Pb8O5(AsO4)2 (space group C2/m) by r2SCAN meta-GGA => magnetization M 0.0 μ_B/atom
LaIr3Al2 (space group P6/mmm) by GGA-PBE => magnetization M 0.0 μ_B/atom
NaRa3SbO6 (space group Cmcm) by r2SCAN meta-GGA => magnetization M 0.0 μ_B/atom
Cs3Cu4Se4 (space group C2/m) by GGA-PBE => magnetization M 0.0 μ_B/atom
AlSi38BC38N2 (space group Pm) by r2SCAN meta-GGA => magnetization M 0.0 μ_B/atom
SnP2O6 (space group C2) by r²SCAN+rVV10 => magnetization M 0.0 μ_B/atom
Ba2NiSi3 (space group P-62m) by r2SCAN meta-GGA => magnetization M 0.0 μ_B/atom
AlWReO8 (space group P3m1) by r2SCAN meta-GGA => magnetization M 0.0 μ_B/atom
Ca3SbO (space group Pm-3m) by GGA-PBE => magnetization M 0.0 μ_B/atom
Pb2ZrTiO6 (space group I4mm) by rev-vdW-DF2 => magnetization M 0.0 μ_B/atom
KLa2PTe2 (space group P-3m1) by r²SCAN+rVV10 => magnetization M 0.0 μ_B/atom
Cs2PdF6 (space group Fm-3m) by r²SCAN+rVV10 => magnetization M 0.0 μ_B/atom
DyAlO3 (space group Imma) by r2SCAN meta-GGA (remark: 4f moments left out) => magnetization M 0.0 μ_B/atom
Pt2InSn (space group P-6m2) by GGA-PBEsol => magnetization M 0.0 μ_B/atom
Ca2GaPaO6 (space group P21/c) by r2SCAN meta-GGA => magnetization M 0.0 μ_B/atom
MgAu9 (space group P2/m) by r2SCAN meta-GGA => magnetization M 0.0 μ_B/atom